Formula & Symmetry & Functional & Result \\
\hline
tetragonal CrAlGeO₆ & No. 102 & r2SCAN+U & rms displacement along one axis at 298 K (Al) 0.058 Å; rms displacement along one axis at 298 K (Cr) 0.054 Å; rms displacement along one axis at 298 K (Ge) 0.055 Å; rms displacement along one axis at 298 K (O) 0.062 Å \\
Pb2Ti4O9F2 & C2/m & DFT-r2SCAN & rms displacement along one axis at 298 K (Pb) 0.108 Å; rms displacement along one axis at 298 K (Ti) 0.069 Å; rms displacement along one axis at 298 K (O) 0.088 Å; rms displacement along one axis at 298 K (F) 0.101 Å \\
monoclinic V₂S₃O₁₂ & No. 15 & r2SCAN+U & rms displacement along one axis at 298 K (V) 0.072 Å; rms displacement along one axis at 298 K (S) 0.075 Å; rms displacement along one axis at 298 K (O) 0.108 Å \\
cubic NbGaBa₂O₆ & No. 225 & DFT-r2SCAN & rms displacement along one axis at 298 K (Ba) 0.070 Å; rms displacement along one axis at 298 K (Ga) 0.063 Å; rms displacement along one axis at 298 K (Nb) 0.054 Å; rms displacement along one axis at 298 K (O) 0.076 Å \\
hexagonal ordered BaAgAs₀.₅P₀.₅ & No. 187 & r2SCAN+rVV10 & rms displacement along one axis at 298 K (Ba) 0.097 Å; rms displacement along one axis at 298 K (Ag) 0.106 Å; rms displacement along one axis at 298 K (As) 0.101 Å; rms displacement along one axis at 298 K (P) 0.100 Å \\
tetragonal MnCoTeO₆ & No. 102 & r2SCAN+U & rms displacement along one axis at 298 K (Co) 0.060 Å; rms displacement along one axis at 298 K (Mn) 0.052 Å; rms displacement along one axis at 298 K (Te) 0.048 Å; rms displacement along one axis at 298 K (O) 0.072 Å \\
CaAl2Ge2O8 & P-3 & DFT-r2SCAN & rms displacement along one axis at 298 K (Ca) 0.086 Å; rms displacement along one axis at 298 K (Al) 0.075 Å; rms displacement along one axis at 298 K (Ge) 0.073 Å; rms displacement along one axis at 298 K (O) 0.099 Å \\
tetragonal DyAsO₄ & No. 141 & DFT-r2SCAN & rms displacement along one axis at 298 K (Dy) 0.064 Å; rms displacement along one axis at 298 K (As) 0.062 Å; rms displacement along one axis at 298 K (O) 0.090 Å \\
hexagonal GaInZn₂O₅ & No. 194 & DFT-r2SCAN & rms displacement along one axis at 298 K (Zn) 0.081 Å; rms displacement along one axis at 298 K (In) 0.070 Å; rms displacement along one axis at 298 K (Ga) 0.068 Å; rms displacement along one axis at 298 K (O) 0.078 Å \\
monoclinic ZnLiNa₃TeO₆ & No. 5 & DFT-r2SCAN & rms displacement along one axis at 298 K (Na) 0.101 Å; rms displacement along one axis at 298 K (Li) 0.120 Å; rms displacement along one axis at 298 K (Zn) 0.079 Å; rms displacement along one axis at 298 K (Te) 0.059 Å; rms displacement along one axis at 298 K (O) 0.079 Å \\
Ca2PbSi3O9 & P-1 & DFT-r2SCAN & rms displacement along one axis at 298 K (Ca) 0.090 Å; rms displacement along one axis at 298 K (Pb) 0.097 Å; rms displacement along one axis at 298 K (Si) 0.075 Å; rms displacement along one axis at 298 K (O) 0.093 Å \\
BaTm2ZnO5 & Pnma & DFT-r2SCAN & rms displacement along one axis at 298 K (Ba) 0.081 Å; rms displacement along one axis at 298 K (Tm) 0.061 Å; rms displacement along one axis at 298 K (Zn) 0.070 Å; rms displacement along one axis at 298 K (O) 0.080 Å \\
YI3 & R-3 & r2SCAN+rVV10 & rms displacement along one axis at 298 K (Y) 0.145 Å; rms displacement along one axis at 298 K (I) 0.165 Å \\
horváthite-(Y) (NaYCO₃F₂) & - & DFT-r2SCAN & rms displacement along one axis at 298 K (Na) 0.130 Å; rms displacement along one axis at 298 K (Y) 0.075 Å; rms displacement along one axis at 298 K (C) 0.096 Å; rms displacement along one axis at 298 K (O) 0.133 Å; rms displacement along one axis at 298 K (F) 0.108 Å \\
SrPbCdO2Br2 & Cm & DFT-r2SCAN & rms displacement along one axis at 298 K (Sr) 0.115 Å; rms displacement along one axis at 298 K (Pb) 0.108 Å; rms displacement along one axis at 298 K (Cd) 0.129 Å; rms displacement along one axis at 298 K (O) 0.110 Å; rms displacement along one axis at 298 K (Br) 0.134 Å \\
cubic Sn₂Gd₂O₇ & No. 227 & DFT-r2SCAN & rms displacement along one axis at 298 K (Gd) 0.073 Å; rms displacement along one axis at 298 K (Sn) 0.052 Å; rms displacement along one axis at 298 K (O) 0.075 Å \\
orthorhombic BaB₄S₇ & No. 31 & DFT-r2SCAN & rms displacement along one axis at 298 K (Ba) 0.099 Å; rms displacement along one axis at 298 K (B) 0.078 Å; rms displacement along one axis at 298 K (S) 0.077 Å \\
orthorhombic YOF & No. 62 & DFT-r2SCAN & rms displacement along one axis at 298 K (Y) 0.063 Å; rms displacement along one axis at 298 K (O) 0.073 Å; rms displacement along one axis at 298 K (F) 0.085 Å \\
AgGeSbO5 & C2/c & DFT-r2SCAN & rms displacement along one axis at 298 K (Ag) 0.137 Å; rms displacement along one axis at 298 K (Ge) 0.066 Å; rms displacement along one axis at 298 K (Sb) 0.061 Å; rms displacement along one axis at 298 K (O) 0.092 Å \\
orthorhombic ZnMg₂CaF₈ & No. 65 & DFT-r2SCAN & rms displacement along one axis at 298 K (Ca) 0.091 Å; rms displacement along one axis at 298 K (Mg) 0.085 Å; rms displacement along one axis at 298 K (Zn) 0.085 Å; rms displacement along one axis at 298 K (F) 0.109 Å \\
triclinic AlGaMgTe₂Se₂ & No. 1 & r2SCAN+rVV10 & rms displacement along one axis at 298 K (Mg) 0.128 Å; rms displacement along one axis at 298 K (Ga) 0.112 Å; rms displacement along one axis at 298 K (Al) 0.115 Å; rms displacement along one axis at 298 K (Te) 0.114 Å; rms displacement along one axis at 298 K (Se) 0.115 Å \\
LaIrSi-type PtBaAs & - & r2SCAN+rVV10 & rms displacement along one axis at 298 K (Ba) 0.104 Å; rms displacement along one axis at 298 K (Pt) 0.100 Å; rms displacement along one axis at 298 K (As) 0.101 Å \\
orthorhombic FeMnB₂ & No. 38 & DFT-r2SCAN & rms displacement along one axis at 298 K (Mn) 0.051 Å; rms displacement along one axis at 298 K (Fe) 0.053 Å; rms displacement along one axis at 298 K (B) 0.062 Å \\
Ba2VO4 & P21/c & r2SCAN+U & rms displacement along one axis at 298 K (Ba) 0.097 Å; rms displacement along one axis at 298 K (V) 0.079 Å; rms displacement along one axis at 298 K (O) 0.121 Å \\